Simulation summary

YMn4Fe8 (space group I4/mmm) by DFT (r2SCAN) => nearest-neighbour Mn–Mn distance 2.35 Å, nearest-neighbour Fe–Fe distance 2.41 Å, minimum Mn–Fe interatomic distance 2.47 Å, minimum Y–Fe interatomic distance 3.11 Å
RbCoTiTe3 (space group P2_1/m) by r2SCAN+rVV10 => minimum Co–Te interatomic distance 2.58 Å, minimum Ti–Te interatomic distance 2.70 Å, minimum Rb–Te interatomic distance 3.55 Å
BaFeAl4 (space group Pmma) by DFT (r2SCAN) => minimum Fe–Al interatomic distance 2.35 Å, minimum Ba–Al interatomic distance 3.43 Å
Sr7V4Te12O41 (space group P-1) by DFT (r2SCAN) => minimum V–O interatomic distance 1.63 Å, minimum Te–O interatomic distance 1.84 Å, minimum Sr–O interatomic distance 2.44 Å
TiPdPtIn (space group F-43m) by DFT (r2SCAN) => minimum Pd–In interatomic distance 2.78 Å, minimum Ti–Pd interatomic distance 2.78 Å, minimum Ti–Pt interatomic distance 2.78 Å
RbTl2AsBr6 (space group R-3) by r2SCAN+rVV10 => minimum As–Br interatomic distance 2.65 Å, minimum Tl–Br interatomic distance 3.31 Å, minimum Rb–Br interatomic distance 3.32 Å
BiGaCl (space group P-1) by r2SCAN+rVV10 => minimum Ga–Cl interatomic distance 2.41 Å, minimum Bi–Ga interatomic distance 2.72 Å
Tl8I4Br3F (space group C2/m) by r2SCAN+rVV10 => minimum Tl–F interatomic distance 2.77 Å, minimum Tl–Br interatomic distance 3.22 Å, minimum Tl–I interatomic distance 3.38 Å
MgOs2O6 (space group P42/mnm) by DFT (r2SCAN) => minimum Os–O interatomic distance 1.93 Å, minimum Mg–O interatomic distance 2.07 Å
SnTe5 (space group P2/m) by r2SCAN+rVV10 => nearest-neighbour Te–Te distance 2.80 Å, minimum Sn–Te interatomic distance 3.05 Å
Cs2PaCl6 (space group P-3m1) by r2SCAN+rVV10 => minimum Pa–Cl interatomic distance 2.64 Å, minimum Cs–Cl interatomic distance 3.62 Å
Ba2La3NpN6 (space group C2/m) by DFT (r2SCAN) => minimum Np–N interatomic distance 2.15 Å, minimum La–N interatomic distance 2.38 Å, minimum Ba–N interatomic distance 2.82 Å
HoNi2P2 (space group I4/mmm) by DFT (r2SCAN) => minimum Ni–P interatomic distance 2.25 Å, minimum Ho–P interatomic distance 2.95 Å
Sc2Pt4AlSn (space group Amm2) by DFT (r2SCAN) => minimum Pt–Al interatomic distance 2.58 Å, minimum Pt–Sn interatomic distance 2.65 Å, minimum Sc–Pt interatomic distance 2.83 Å
SrMgMn(PO4)2 (space group P-1) by r2SCAN+U => minimum P–O interatomic distance 1.51 Å, minimum Mg–O interatomic distance 2.01 Å, minimum Mn–O interatomic distance 2.05 Å, minimum Sr–O interatomic distance 2.47 Å
ScZrPdAu (space group Pmm2) by DFT (r2SCAN) => minimum Sc–Pd interatomic distance 2.77 Å, minimum Sc–Au interatomic distance 2.85 Å, minimum Zr–Pd interatomic distance 2.87 Å, minimum Zr–Au interatomic distance 2.94 Å